{"compound": "NH2 adsorbed on Rh(211) precovered with 1.7 (Cp) per nm²", "system": "1.78 nm² cell", "method": "rev-vdW-DF2", "remark": "this method missed its lab check on clean surfaces; the search may have missed a lower arrangement of the layer", "formation energy w.r.t. NH3(g) + H2(g) [eV]": -0.91}
{"compound": "Mn ad-cluster of 6 atoms on Ta(110)", "system": "no reaction with the surface", "method": "RPBE", "remark": "the same calculation in r2SCAN+rVV10 missed its lab check; its magnetic state differs between methods", "ΔE(upright or heaped − flat-lying) [eV]": 1.00}
{"compound": "product complex of the gas-phase reaction Al(CH3CH(CH3)O)(CH3)2 + SiCl(OSiH3)3 → Al(CH3CH(CH3)O)(CH3)Cl + Si(CH3)(OSiH3)3", "system": "singlet; second reactant: a molecular model of a chloride; surface modeled: silica", "method": "ωB97X-D3(BJ)", "entropy difference ΔS vs. free reactants (298 K, 1 bar) [J/(mol K)]": -251.3, "r_Al–O (extra reactant–reactant bond) [angstrom]": 1.85, "Mayer bond order for the additional inter-reactant Al-O bond": 0.64, "r_O–Si (extra reactant–reactant bond) [angstrom]": 1.97, "Mayer bond order for the additional inter-reactant O-Si bond": 0.52, "Hirshfeld group charge Q of the atoms originating from the first reactant [e]": 0.22}
{"compound": "wurtzite AlN", "space_group": "P63mc", "system": "S on N's site next to interstitial N, charge 0, Cs symmetry", "method": "HSE06 at r2SCAN's lattice", "S–N bond length at the defect (72-site supercell, single k-point) [angstrom]": 1.673}
{"compound": "hydroxyl-terminated α-Al2O3(0001) at a bridging OH coverage of 15.3 nm⁻²", "system": "C atom (in a molecule with no bond to the surface; bonded to 3 H and Si; one of 3 alike) of intact adsorbed trimethyl(pyrrolidino)silane, coverage = 0.73/nm2", "method": "r2SCAN+rVV10", "C-H bond distance [angstrom]": 1.09, "C-Si bond distance [angstrom]": 1.87, "height z (z = 0 at the top heavy atom of the adsorbate-free surface) [angstrom]": 3.2}
{"compound": "W(110) (clean surface)", "system": "Ru atom (bonded to 6 C, and to 4 W of the surface) of intact adsorbed RuCp2, coverage = 0.88/nm2", "method": "r2SCAN ΔSCF on r2SCAN+rVV10 geometries", "remark": "not checked against measurements; partly dissociated, with a bond stretched by over 18%; less sure for a transition metal in a compound", "core-level Ru 3d5/2 binding-energy shift (relative to Ru bonded to 10 C in gaseous RuCp2, after adding the adsorbate-free surface's work function) [eV]": -1.04, "initial-state part of the Ru 3d5/2 shift (relative to Ru bonded to 10 C in gaseous RuCp2, after adding the adsorbate-free surface's work function) [eV]": 2.03, "final-state (screening) part of the Ru 3d5/2 shift (relative to Ru bonded to 10 C in gaseous RuCp2, after adding the adsorbate-free surface's work function) [eV]": -3.07}
{"compound": "zinc-blende BN", "system": "Cu on B's site, net spin 2 μB at charge 0 and 1 μB at charge -1, in a metastable form at charge 0", "method": "HSE06", "remark": "such values missed their lab check", "emission FWHM at 0 K for electron capture in charge state 0 [eV]": 0.47}
{"compound": "LaAlO3 in non-crystalline form", "system": "reaction La-O + CH3OH → La-OCH3 + H-O of one molecule with one La-O bond, at one typical 2.68 Å bond of the attacked LaO6 unit, leaving-group O attached to 1 Al and 3 La, its other bonds at 92°, 100° and 141° to this one", "method": "r2SCAN on r2SCAN+rVV10 geometries", "remark": "the same calculation in r2SCAN+rVV10 missed its lab check on reaction energies; a learned potential made the glass; other bonds change too; the search is unsure in glasses with a metal; the attacked bond doesn't fully break", "ΔE_rxn (vs. free molecule + empty glass, negative = favourable) [eV]": 2.04}
{"compound": "intermediate in the aqueous oxidation of the Si-C bond of Si(OH)2F-CH2SiH3 (a cluster model of SiC or SiCO) by H2O2 with F⁻", "system": "3 further explicit waters, etchant at 1 mol/L, its parts already together, multistep oxidation; at this point: adduct", "method": "ωB97M-V/SMD//B3LYP-D4", "Si–C(leaving group) Wiberg bond index": 0.74, "intrinsic atomic orbital (IAO) charge on the Si center [e]": 1.82, "IAO partial charge of the leaving carbon atom [e]": -1.12}
{"compound": "hydroxylated monoclinic ZrO2(-111) surface (4.5 bridging OH/nm²)", "system": "surface Zr atom (bonded to 5 O, and to O of the adsorbate; 1.2 Å below the adsorbate-free surface's top heavy atom) beside intact adsorbed CF3COOH, coverage = 0.75/nm2", "method": "r2SCAN ΔSCF on r2SCAN+rVV10 geometries", "remark": "its lab check passed, but had no case like this; its calibration, in a metal, may not carry over; at best metastable, as a reacted form is lower; a bond of the surface opens; less sure for a transition metal in a compound", "BE(Zr 3d5/2) relative to E_vac of the surface prior to adsorption (single-line experimental calibration) [eV]": 186.43}
{"compound": "gaseous Ti(OEt)4", "system": "name: tetraethoxotitanium", "method": "binary-encounter-Bethe (BEB) theory on G0W0 levels//ωB97X-D3(BJ)", "remark": "not checked against measurements", "10 eV total electron ionisation (EI) cross-section [Å²]": 0.0276, "12 eV total electron ionisation (EI) cross-section [Å²]": 1.07, "15 eV total electron ionisation (EI) cross-section [Å²]": 4.08, "20 eV total electron ionisation (EI) cross-section [Å²]": 11.5, "30 eV total electron ionisation (EI) cross-section [Å²]": 22.6, "50 eV total electron ionisation (EI) cross-section [Å²]": 32.2}
{"compound": "4H-silicon carbide", "space_group": "P63mc", "system": "nearest-neighbor F_i–S_C pair, most stable configuration of each charge state", "method": "HSE06", "remark": "not checked against measurements", "ε(+1/0) − E_VBM at ΔV/V = -1.5% (hydrostatic) [eV]": 2.802, "ε(+1/0) − E_VBM at ΔV/V = +1.5% (hydrostatic) [eV]": 2.787, "ε(+1/0) − E_VBM at -2% biaxial (001) strain [eV]": 2.728, "ε(+1/0) − E_VBM at +2% biaxial (001) strain [eV]": 2.627, "Fermi level above EV at which the stable charge state changes between +1 and 0, for the lowest-energy defect orientation at -1% strain under uniaxial stress along [100] [eV]": 2.729, "Fermi level above EV at which the stable charge state changes between +1 and 0, for the lowest-energy defect orientation at +1% strain under uniaxial stress along [100] [eV]": 2.743}
{"compound": "near-interfacial V_O center in the SiO2 (amorphous)/β-Ga2O3(-201) stack", "system": "1.2 Å into the β-Ga2O3 from interface 2, at a site bonded to 3 Ga + 1 Si", "method": "HSE06", "remark": "one site in one model; this method missed its lab check", "isotropic part of the 29Si hyperfine tensor at the atom with the largest spin, charge state +1 [MHz]": -864.6}
{"compound": "a shorted capacitor of polar (Pca21) Hf0.5Zr0.5O2 (111) between Pt(111) electrodes", "system": "6 cation planes thick, ordered alloy, fcc Pt strained to fit the film, abrupt single-domain model, polarization counted from cubic fluorite, with 1/2 O removed and 1/2 N added for each outermost cation at its top interface, polarized away from the top interface", "method": "TASK on r2SCAN+rVV10 geometries", "remark": "not checked against measurements; an electrode reconstructed in the reference capacitor", "electron barrier shift ΔΦe at the upper interface (nonstoichiometric minus stoichiometric) [eV]": -0.43}
{"compound": "tetragonal ZrSiO4 (zirconium orthosilicate)", "space_group": "I41/amd", "system": "nearest-neighbor Y_Zr–Al_Si pair, charge -1, spin 1/2, about Cs symmetry, nucleus: Al with 4 O at 1.70 to 1.80 Å, part of the defect, 1.8 Å from the atom with the most spin", "method": "DD-PBE0 on HSE06 geometries", "remark": "the isotropic part lacks core polarization", "a_iso(²⁷Al) [MHz]": -23.0, "²⁷Al dipolar hyperfine coupling b (A∥ = a_iso + 2b) [MHz]": 1.49}
{"compound": "gallium zinc oxide (amorphous, 1 Ga per 1 Zn)", "system": "O vacancy (charge +1; the missing O was bonded to 3 Ga; nearest metals Ga at 1.9 Å, Ga at 2.3 Å, Zn at 2.8 Å, Ga at 3.0 Å and Zn at 3.4 Å)", "method": "HSE06", "remark": "not checked against measurements; a learned potential made the glass", "energy with respect to the mean of the two adjacent charge states (positive means this state is never stable) [eV]": 1.54}
{"compound": "LaF3(0001)", "system": "ligand transfer F* + Zn(C2H5)2 → C2H5* + ZnF(C2H5), which hands C2H5 to a top La atom (originally bonded to 9 F), 1.33 nm² cell", "method": "transition-state theory on ωB97M-V//r2SCAN+rVV10", "remark": "r2SCAN+rVV10 missed its lab check on barriers; a lower path may exist; the barrier may be largely the molecule's release from another site; the products lie above the transition state", "log10 of the rate in s⁻¹ at which a free site reacts over the barrier with the gas at 1 Torr, 150 °C": -12.7, "log10 of the rate in s⁻¹ at which a free site reacts over the barrier with the gas at 1 Torr, 250 °C": -10.2, "log10 of the rate in s⁻¹ at which a free site reacts over the barrier with the gas at 1 Torr, 350 °C": -8.4, "log10 k (k in s⁻¹) at 150 °C, starting from the adsorbed state": -9.0, "log10 k (k in s⁻¹) at 250 °C, starting from the adsorbed state": -4.9, "log10 k (k in s⁻¹) at 350 °C, starting from the adsorbed state": -2.1}
{"compound": "RuCp2 adsorbed on bare InAs(110)", "system": "coverage 0.64 per nm², intact", "method": "r2SCAN+rVV10", "sum of the net atomic Bader charges over the adsorbate [e]": 0.01, "adsorption-induced change in vacuum level, ΔE_vac [eV]": -0.52}
{"compound": "inward diffusion of B at the Al-terminated NiAl(100) surface", "system": "1.5 B atoms/nm², from its most stable site up to 2.15 Å deep to that 2.15 to 4.3 Å deep", "method": "rev-vdW-DF2 + harmonic transition-state theory", "remark": "not checked against measurements; a host atom moved far off its site; metastable, as a structure with a displaced host atom lies lower; run without spin, though it may be magnetic; a lower route may have been missed", "log₁₀ rate constant (s⁻¹) at 200 °C": 3.5, "log₁₀ rate constant (s⁻¹) at 300 °C": 5.1, "log₁₀ rate constant (s⁻¹) at 400 °C": 6.2}
{"compound": "amorphous InGaZnO_x (In/Ga/Zn molar ratio 3/1/2)", "system": "O atom (bonded to 1 In, 1 Ga and 1 Zn; 3.62 Å from the defect) at an O vacancy (charge +2; the missing O was bonded to 2 In and 1 Zn; nearest metals Zn at 2.2 Å, In at 2.3 Å, In at 2.4 Å, Zn at 2.7 Å and In at 3.0 Å)", "method": "r²SCAN", "remark": "such values missed their lab check; a learned potential made the glass; includes a lasting rearrangement of the glass", "oxygen-17 quadrupolar coupling C_Q [MHz]": 5.20, "EFG tensor asymmetry": 0.27}
{"compound": "breaking of the Sc-N bond in a cluster model of ScN, ScF2(H2O)-NHSc(OH)2(H2O), on reaction with H3PO4 in the aqueous phase", "system": "explicit solvation by 3 extra H2O, etchant conc. 1 M, alternate mechanism to the lowest found, via initial addition of the new ligand to the metal", "method": "ωB97M-V/SMD//B3LYP-D4", "remark": "this method missed its lab check; the metal has fewer neighbors than in many solids, so may react far more easily than its film; the metal may hold too few waters; ωB97M-V's barriers on metals are below measured ones; forms with a further bridge, which can be much lower, were left out", "free energy of activation ΔG_act (25 °C, max. rise from reactants or any prior minimum) [kJ/mol]": 64.2}
{"compound": "amorphous InGaZnO_x (In/Ga/Zn molar ratio 2/3/1)", "system": "Zn atom (bonded to 4 O; 3.48 Å from the defect) at an O vacancy holding one H (charge +1; as H on metal; the missing O was bonded to 2 Ga and 1 Zn; nearest metals Ga at 1.7 Å, Ga at 1.7 Å, Zn at 2.6 Å, Ga at 3.5 Å and Zn at 3.5 Å)", "method": "LAK on r2SCAN geometries", "remark": "such values missed their lab check; a learned potential made the glass; includes a lasting rearrangement of the glass", "⁶⁷Zn C_Q [MHz]": 12.2}
{"compound": "a 5-atom Ni cluster on bare RuO2(110)", "system": "lowest form found, unreacted with the surface", "method": "PBEsol", "remark": "the same calculation in r2SCAN+rVV10 missed its lab check; rests on an intact structure that is metastable against reacting with the surface; the slab's magnetism may be an artefact", "ΔE of fission into supported clusters of size 3 and 2 [eV]": 1.63}
{"compound": "amorphous InGaZnO_x (In/Ga/Zn molar ratio 1/2/1)", "system": "Ga atom (bonded to 4 O; 3.72 Å from the defect) at an O vacancy holding two H (charge +2; as one H on metal and a hydroxyl; the missing O was bonded to 1 In, 1 Ga and 1 Zn; nearest metals Zn at 1.9 Å, Ga at 2.1 Å, In at 2.9 Å, Ga at 3.3 Å and Ga at 3.3 Å)", "method": "HSE06 on r2SCAN geometries", "remark": "such values missed their lab check; a learned potential made the glass", "⁷¹Ga quadrupolar coupling constant C_Q [MHz]": -13.3}
{"compound": "aqueous conversion of [Hg(C2O4)(OH)(H2O)]⁻ (distorted seesaw, singlet, ligand bound by 2 carboxyl O) to [Hg(C2O4)(OH)]⁻ (T-shaped, singlet, ligand bound by 2 carboxyl O)", "system": "balanced by liquid water; ligand, in any protonation state: oxalate", "method": "ωB97M-V/SMD//B3LYP-D4 with no outer waters", "remark": "not checked against measurements", "standard free energy change ΔG° at 25 °C [kJ/mol]": -5.2}
{"compound": "indium gallium oxide (amorphous, 1 In per 2 Ga)", "system": "O atom (neighbours Ga at 1.84 Å (which has 4 O), Ga at 1.87 Å (4 O), Ga at 1.88 Å (4 O)), quenched, defect-free, sample ID 1, 1 eV broadening applied, energy calibrant: measured ZnO peak", "method": "LAK with a full core hole on r2SCAN geometries", "remark": "such values missed their lab check; a learned potential made the glass", "O K-edge absorption onset at a cross section of 0.25 Mb [eV]": 533.23, "spectral centroid Ec of the oxygen K-edge absorption in the range 528 to 548 eV [eV]": 539.07, "oxygen K-edge absorption peak energy (1st of 3 peaks) [eV]": 535.0, "O K-edge photoabsorption peak location (no. 2 of 3) [eV]": 537.3, "O K-edge XAS peak energy E_peak (3rd of 3) [eV]": 544.2}
{"compound": "AlMe2(OiPr) adsorbed on a free monolayer of WS2", "system": "coverage 0.72 per nm², intact", "method": "ωB97M-V//r2SCAN+rVV10", "remark": "not checked against measurements; counts from the monomer, though the vapour can be largely dimers", "ΔE_ads (negative means binding) [eV]": -0.78}
{"compound": "loss of one O atom from adsorbed HCOOH to the Ru(10-15) surface, leaving CHOH* and O*, at a C2H5 precoverage of 5.9 per nm²", "system": "cell cross-section 1.35 nm^2", "method": "harmonic transition-state theory on r2SCAN+rVV10//rev-vdW-DF2", "remark": "the same calculation in rev-vdW-DF2 missed its lab check on clean surfaces' barriers; the layer rearranges into a higher form than its reference, and a lower one may exist; the layer has a lower arrangement that the search missed; the search may have missed a lower arrangement of the layer", "log10 kf(200 °C) in s⁻¹": 1.8, "log10 kf(300 °C) in s⁻¹": 3.7, "log10 kf(400 °C) in s⁻¹": 5.0}
{"compound": "α-cristobalite SiO2(101) with 4.9 single silanols per nm²", "system": "reaction O-Ga(NMe2)2* + H → O-Ga(NMe2)* + HNMe2 (ligand's removal by a hydrogen atom; following O-H* + Ga(NMe2)3 → O-Ga(NMe2)2* + HNMe2; the grafted Ga is bonded to one O and one OH of the surface), 1.63 nm² cell", "method": "transition-state theory on ωB97M-V//r2SCAN+rVV10 with a CCSD(T) cluster correction", "remark": "not checked against measurements; the saddle may be that of another motion", "decadic logarithm of the rate per available site in 1/s, from the gas phase over the barrier, at 1 Torr and 100 °C": 3.5, "decadic logarithm of the rate per available site in 1/s, from the gas phase over the barrier, at 1 Torr and 200 °C": 3.9, "decadic logarithm of the rate per available site in 1/s, from the gas phase over the barrier, at 1 Torr and 300 °C": 4.2, "decadic logarithm of the rate per available site in 1/s, from the gas phase over the barrier, at 1 Torr and 400 °C": 4.3}
{"compound": "transition state of the gas-phase protolysis Ir(MeCp)(cod) + N2H4 → Ir(NH2NH)(cod) + MeCpH", "system": "singlet path; MeCpH: 1-methylcyclopentadiene, cod: 1,5-cyclooctadiene", "method": "ωB97X-D3(BJ)", "abs(ν_imag) [1/cm]": 637, "Hirshfeld group charge Q of the atoms originating from the first reactant [e]": 0.06}
{"compound": "O vacancy close to the Ge(001)/HfO2 interface", "system": "1.2 Å into the amorphous HfO2 from interface 1, the upper (001) face of Ge against HfO2, at a site bonded to 1 Ge + 1 Hf, Fermi level at the VBM of Ge, against O2 molecules", "method": "HSE06", "remark": "one site in one model; includes a wider rearrangement of the stack; the defect moves or rebonds away from this site; not converged with the cell's size; a lower structure may be missing; not checked against measurements", "formation energy, charge state +2 [eV]": -0.54}
{"compound": "wurtzite gallium(III) nitride", "space_group": "P63mc", "system": "nearest-neighbor Fe_Ga–B_Ga pair, charge +1, spin 3, about C1 symmetry, nucleus: Ga with 4 N at 1.94 to 1.96 Å, 3.18 Å from the atom with the most spin", "method": "DD-PBE0 on HSE06 geometries", "remark": "a state with opposed spins is lower; not HSE06's ground state; the isotropic part lacks core polarization", "A_iso(⁶⁹Ga) [MHz]": 5.68, "⁶⁹Ga anisotropic hyperfine parameter b (A∥ = a + 2b) [MHz]": 0.99}